{"formula": "amorphous SiO2 with 4.1 OH per nm²", "case": "band of the torsion of CH3 bonded to C (mixed with the skeletal bend at Hf bonded to three N and O; 2 modes per cell) at the reacting site after the step O-H* + Hf(NEtMe)4 → O-Hf(NEtMe)3* + HNEtMe, 1.5 nm² cell", "xc": "rev-vdW-DF2", "remark": "not checked against measurements; one small patch, and a learned potential made the glass; the product may have lower forms; less sure, as it couples to atoms that were held", "integrated IR absorption intensity per cell, polarised along the surface normal [km/mol]": 4.4}
{"formula": "an isolated pair of neutral Pd and Ag atoms", "case": "lowest electronic state found, relative to the separate atoms", "xc": "scalar-relativistic LDA", "remark": "not checked against measurements", "pair potential V(r) at r = 1.4 Å [eV]": 37.79, "pair potential V(r) at r = 1.5 Å [eV]": 23.52, "pair potential V(r) at r = 1.6 Å [eV]": 14.17, "pair potential V(r) at r = 1.8 Å [eV]": 4.196, "pair potential V(r) at r = 2 Å [eV]": 0.142, "pair potential V(r) at r = 2.2 Å [eV]": -1.413}
{"formula": "polar orthorhombic (Pca21) ZrO2 with Ti on 6.25% of the cation sites", "case": "(001) film at -3% biaxial strain, one quasi-random Zr30Ti2O64 cell, uniform polarization reversal with oxygen crossing the cation planes, through Pbcm", "xc": "HSE06 on r2SCAN+rVV10 geometries", "remark": "not checked against measurements", "transition-state energy for polarization switching, relative to the initial polar state [meV per formula unit]": 105.9}
{"formula": "sinoite (Si2ON2)", "case": "point defect Cu_Si", "xc": "HSE06", "remark": "less sure for a partly filled d or f shell; the host's gap may be too narrow; this method missed its lab check", "trap level Et − Ev (+/0) [eV]": 0.57, "trap depth Ec − Et (+/0) [eV]": 6.02, "trap level Et − Ev (0/-) [eV]": 1.14, "trap depth Ec − Et (0/-) [eV]": 5.46, "trap level Et − Ev (-/2-) [eV]": 2.61, "trap depth Ec − Et (-/2-) [eV]": 3.99}
{"formula": "dissociation of GeF2(NH2)⁺ into GeF2 and NH2⁺ in the gas phase", "xc": "ωB97M-V//ωB97X-D3(BJ)", "remark": "not checked against measurements", "0 K dissociation energy [eV]": 3.90}
{"formula": "organosilicate glass (SiCOH) with one methyl group to each Si (modelled as Si22C22O33H66)", "case": "reaction Si-O + HCl → Si-Cl + H-O of one molecule with one Si-O bond, at one 1.64 Å bond picked for a low transition state, with the attacked Si bonded to O at 1.62, O at 1.64, O at 1.65 and C at 1.84 Å, and the leaving O to 2 Si at an angle of 127° to the bond", "xc": "r2SCAN+rVV10", "remark": "this method missed its lab check on reaction energies; the glass is a bond-switching model", "ΔE_rxn (vs. free molecule + empty glass, negative = favourable) [eV]": -0.01}
{"formula": "polar Pca2₁ phase of HfO2 with 3.12 cat.% Mg and compensating vacancies on 1.56% of O sites", "case": "single-domain (001) epitaxial film at -3% in-plane biaxial strain, single Hf31MgO63 SQS, 1 ∥ long axis, 3 ∥ polarization defined relative to the fluorite phase", "xc": "PBEsol", "remark": "not checked against measurements", "substrate-clamped piezoelectric constant d33,f in the out-of-plane direction [pm/V]": -0.56}
{"formula": "Si-Si scission by OH⁻(aq) (Si model cluster: Si(SiH3)(OH)F-SiH3)", "case": "3 additional explicit water molecules, 1 M etchant, associative mechanism", "xc": "r2SCAN-D4/SMD//B3LYP-D4", "remark": "this method missed its lab check", "Gibbs free energy barrier at 25 °C (largest rise from the reactants or any preceding minimum) [kJ mol⁻¹]": 38.8, "log10 of the Eyring rate constant per bond (s⁻¹) at 25 °C and 1 M etchant": 6.0}
{"formula": "OH/H-terminated Si(100)-(2×1) (one of each per dimer, all OH on the same side of the dimer row)", "case": "band of the C-H stretch of CH2 bonded to C and N (the higher in wavenumber of 2 such; one mode per cell) at the reacting site after the step O-H* + Hf(NEtMe)4 → O-Hf(NEtMe)3* + HNEtMe, 1.2 nm² per periodic cell", "xc": "rev-vdW-DF2", "remark": "not checked against measurements; the product may have lower forms", "integrated IR absorption intensity per cell, polarised along the surface normal [km/mol]": 0.3}
{"formula": "Si–Ge oxidation by H2O2(aq) in SiGe modeled as the SiF3-GeH3 cluster", "case": "with 3 extra water molecules treated explicitly, 1 mol L⁻¹ etchant, oxidation via a multistep mechanism", "xc": "ωB97M-V/SMD//B3LYP-D4", "remark": "this method missed its lab check; the change with temperature is unreliable; ωB97M-V's barriers for Ge and SiGe are far above those from measured etch rates", "Gibbs free energy barrier at 80 °C (largest rise from the reactants or any preceding minimum) [kJ mol⁻¹]": 73.0, "log10 of the Eyring rate constant per bond (s⁻¹) at 80 °C and 1 M etchant": 2.1}
{"formula": "wurtzite ZnO", "sg": "P63mc", "case": "S on O's site next to interstitial Zn, charge +2, atom: O with 5 Zn at 2.01 to 2.13 Å, 2.0 Å from the defect", "xc": "r2SCAN", "QTAIM atomic charge of O in the ground state [e]": -1.28, "shift in the QTAIM atomic charge of O from its value in the defect-free crystal [e]": -0.01}
{"formula": "clean (110) surface of tungsten", "case": "reaction [C4H9O3P]H* + HfCp2Me2 → [C4H9O3P]Hf(C5H5)2Me* + CH4 (HfCp2Me2 = bis(cyclopentadienyl)dimethylhafnium) at a full inhibitor layer of butylphosphonic acid (bound by BuPO3H2 → PC4H10O3* + ½ H2; 5.4 per nm²), less one molecule per cell,, in-plane cell area 1.48 nm²", "xc": "r2SCAN+rVV10", "remark": "not checked against measurements; the reference layer relaxed to a lower form", "apparent activation energy relative to the separated reactants [eV]": 1.39, "ΔE, separated reactants → adsorbed products [eV]": 0.93, "reaction energy between isolated reactants and isolated products [eV]": 0.62}
{"formula": "C in place of one Ni atom 5.0 Å below the Ni/Si-terminated NiSi(010) surface", "case": "axes b < a < c, C relaxes off the site", "xc": "r2SCAN+rVV10 on rescaled rev-vdW-DF2 geometries", "remark": "the same calculation in rev-vdW-DF2 missed its lab check on pure metals", "E_sub (C vs. CH4(g) − 2 H2(g), Ni vs. FM solid Ni) [eV]": 4.72}
{"formula": "Pd2Si", "sg": "P-62m", "case": "H trapped at a vacancy of Pd, the lowest of the inequivalent Pd sites, H next to 2 Pd", "xc": "r2SCAN", "q_Bader(H) [e]": -0.06, "H Bader volume [Å3]": 4.6}
{"formula": "hydrogenated amorphous silicon carbide (SiC:H) with 42% H (modelled as Si40C44H60)", "case": "reaction Si-H + H2O → Si-OH + H2 of one molecule with one Si-H bond, at one 1.48 Å bond picked as typical, with the attacked Si bonded to H at 1.48, C at 1.92, C at 1.93 and C at 2.03 Å, and the leaving H to 1 Si", "xc": "r2SCAN+rVV10", "remark": "barely checked against measurements; the glass is a bond-switching model; probably about 0.2 eV too low, to judge by coupled cluster on molecules", "transition-state energy relative to the gas-phase molecule and pristine glass [eV]": 1.85, "reaction barrier measured from the molecule's most stable state beside the bond [eV]": 2.07}
{"formula": "gaseous CHBr3", "case": "name: tribromomethane", "xc": "ωB97X-D3(BJ)", "Hirshfeld atomic charge of C [e]": -0.05, "Hirshfeld atomic charge of H [e]": 0.07, "Hirshfeld charge on each Br atom [e]": -0.01}
{"formula": "a-Ga2O3", "case": "O atom (neighbours Ga at 1.80 Å (which has 4 O), Ga at 1.82 Å (4 O), Ga at 2.34 Å (4 O); 3.01 Å from the defect) at an O vacancy (charge 0; the missing O was bonded to 3 Ga; nearest metals Ga at 1.1 Å, Ga at 1.7 Å, Ga at 2.6 Å, Ga at 3.1 Å and Ga at 3.5 Å)", "xc": "HSE06 ΔSCF on r2SCAN geometries", "remark": "not checked against measurements; a learned potential made the glass", "XPS chemical shift ΔEb of the O 1s level relative to its mean in the defect-free film [eV]": -0.68}
{"formula": "gas-phase reaction BH2(NCO) → BH + HNCO", "xc": "ωB97M-V//PBE0-D3(BJ)", "remark": "not checked against measurements", "molar enthalpy of reaction, Δ_rH_m, at 298 K [kJ mol⁻¹]": 458.5, "ΔrG (298 K, 1 bar) [kJ mol⁻¹]": 420, "ΔrG (500 K, 1 bar) [kJ mol⁻¹]": 393, "ΔrG (700 K, 1 bar) [kJ mol⁻¹]": 365}
{"formula": "I loss from SiI3N(CH3)2* to give SiI2N(CH3)2* and I* on the Si-terminated (10-11) facet of hexagonal-phase MoSi2", "xc": "r2SCAN+rVV10//rev-vdW-DF2", "remark": "not checked against measurements; the surface itself rearranges", "energy change of the surface reaction, each species adsorbed on its own [eV]": -1.76}
{"formula": "silicon-doped tetragonal HfO2 (P42/nmc) at 6.25% cation substitution, dopants stacked in consecutive adjacent cation planes normal to the polar structure's b axis", "case": "Hf30Si2O64 periodic cell, no epitaxial constraint, relaxed lattice", "xc": "r2SCAN+rVV10", "remark": "not checked against measurements", "shortest lattice parameter of the pseudocubic cell [Å]": 5.029, "intermediate pseudocubic lattice constant [Å]": 5.034, "largest of the three pseudocubic cell lengths [Å]": 5.145}
{"formula": "pristine rhodium (111) substrate", "case": "S atom (bonded to O and 2 Cl, and to Rh of the surface) of intact adsorbed SOCl2, coverage 1.01 × 10¹⁴ cm⁻²", "xc": "PBEsol ΔSCF on r2SCAN+rVV10 geometries", "remark": "not checked against measurements; at best metastable, as a reacted form is lower", "S 2p3/2 binding energy shift vs. gaseous SOCl2 (reference S bonded to O and 2 Cl) after adding the work function of the surface without the adsorbate [eV]": -3.62}
{"formula": "monoclinic HfO2", "sg": "No. 14", "case": "point defect Nb_Hf", "xc": "r2SCAN with HSE06 band edges", "remark": "a charge may not be stable; this method missed its lab check", "lowest thermodynamically stable charge state [e]": -2}
{"formula": "amorphous InZnO_x (In/Zn = 1/2)", "case": "O atom (bonded to 1 In and 3 Zn; 3.71 Å from the defect) at interstitial H (charge -1; as a hydroxyl; nearest metals Zn at 2.4 Å, In at 2.4 Å, In at 2.8 Å, Zn at 3.0 Å and In at 3.0 Å)", "xc": "r2SCAN", "remark": "such values missed their lab check; a learned potential made the glass; it may ionize in a larger cell; metals trap two of the electrons, and in HSE06 such forms are almost never as stable as charge +1", "C_Q(¹⁷O) [MHz]": 2.88, "quadrupole asymmetry parameter η": 0.79}
{"formula": "tetragonal P42/nmc phase of ZrO2 with 12.5% of its cations replaced by Ge atoms clustered on adjacent sites", "case": "Zr28Ge4O64 periodic cell, no epitaxial constraint, relaxed lattice", "xc": "LDA", "remark": "not checked against measurements", "average high-frequency dielectric constant ε∞": 5.45}
{"formula": "Fe + Pt system (two neutral atoms in free space)", "case": "energies in the center-of-mass system, classical scattering by the repulsive branch of the lowest state identified", "xc": "scalar-relativistic CCSD(T)", "remark": "not checked against measurements; less sure, as one determinant describes the pair poorly", "diffusion cross-section Q⁽¹⁾ at E = 100 eV [Å²]": 4.18}
{"formula": "a-InGaZnO4", "case": "Zn atom (bonded to 5 O; 2.62 Å from the defect) at interstitial H (charge -1; as a hydroxyl; nearest metals Zn at 2.6 Å, Zn at 2.7 Å, In at 2.7 Å, Ga at 3.1 Å and Ga at 3.3 Å)", "xc": "r2SCAN", "remark": "not checked against measurements; a learned potential made the glass; metals trap two of the electrons, and in HSE06 such forms are almost never as stable as charge +1; includes a lasting rearrangement of the glass; without the cell's charged background, about 0.2 eV higher per unit of positive charge; with the core hole its sign may differ", "Zn 1s binding energy shift in the initial-state approximation, relative to the Zn mean in the pristine film [eV]": 0.28, "initial-state zinc 1s core-electron binding energy minus that of the same atom without the defect [eV]": 0.24}
{"formula": "amorphous indium gallium zinc oxide with an atomic ratio of In:Ga:Zn = 1:3:6", "case": "Zn atom (bonded to 4 O; to 3 O without the defect; 3.46 Å from the defect) at interstitial H (charge +1; as a hydroxyl; nearest metals Zn at 2.5 Å, In at 2.5 Å, Zn at 2.8 Å, In at 2.8 Å and Zn at 2.8 Å)", "xc": "HSE06 on r2SCAN geometries", "remark": "such values missed their lab check; a learned potential made the glass", "nuclear quadrupole coupling constant C_Q of ⁶⁷Zn [MHz]": 29.4}
{"formula": "the gas-phase dissociative ionization e⁻ + Ti(CF3)Cl3 → TiCl3⁺ + CF3 + 2 e⁻", "xc": "ωB97M-V//ωB97X-D3(BJ)", "remark": "not checked against measurements", "Eth (thermochemical, 0 K) [eV]": 11.07}
{"formula": "cubic OsAl", "sg": "No. 221", "case": "Cl bound to the Os vacancy, Cl coordination: 8 Al + 5 Os", "xc": "r2SCAN", "remark": "not checked against measurements", "interstitial Cl–vacancy binding energy without zero-point correction (positive = attractive) [eV]": 4.47, "vacancy trapping energy of interstitial chlorine with zero-point correction (positive when trapping is favorable) [eV]": 4.51}
{"formula": "reaction 7/6 [Al(N(CH3)2)3]2(g) + TiBr4(g) → TiAl(s) + 4/3 AlBr3(g) + 7/2 HN(CH3)2(g) + 7/2 CH3NCH2(g)", "xc": "optB88-vdW//rev-vdW-DF2", "remark": "this method missed its lab check, putting depositions too far uphill", "ΔE_rxn (electronic) [eV]": 8.80, "Gibbs free energy of reaction at 200 °C and 1 bar partial pressure of each gas [eV]": 3.34, "Gibbs free energy of reaction at 300 °C and 1 bar partial pressure of each gas [eV]": 2.30, "Gibbs free energy of reaction at 400 °C and 1 bar partial pressure of each gas [eV]": 1.26}
{"formula": "HfBr4 on H-precovered Co(0001) at one monolayer, H in fcc hollows", "case": "molecular adsorption, coverage 1.19 nm⁻²", "xc": "vdW-DF2", "remark": "not checked against measurements", "adsorption energy (negative if bound) [eV]": -0.48}
{"formula": "5-layer stack of MoS2 in AbA BcB CbC BcB CbC stacking", "case": "stacking listed bottom to top, anions in uppercase", "xc": "rev-vdW-DF2 with spin-orbit coupling", "remark": "not checked against measurements", "EC − E_vac,top at 0.53 of the Γ→K path [eV]": -4.616, "share of the CBM partial charge density in layer 1 from the bottom [%]": 12, "share of the CBM partial charge density in layer 2 from the bottom [%]": 25, "share of the CBM partial charge density in layer 3 from the bottom [%]": 29, "share of the CBM partial charge density in layer 4 from the bottom [%]": 26, "share of the CBM partial charge density in layer 5 from the bottom [%]": 8}